hydroxylated monoclinic HfO2(-111), with 2.3 terminal OH and 2.3 bridging OH per nm², surface Hf atom (bonded to 7 O; 1.8 Å below the adsorbate-free surface's top heavy atom) beside reacted SiMe3(OMe) (split into C3H9Si (on O) and CH3O (on Hf)), coverage 0.76 per nm²
functional: HSE06 ΔSCF on r²SCAN+rVV10 geometries
remark: its lab check passed, but had no case like this; its calibration, in a metal, may not carry over; other products may be lower; less sure for a transition metal in a compound
Hf 4f7/2 core ionization energy (relative to the vacuum level of the surface with no adsorbate, calibrated using one experimental peak): 21.49 eV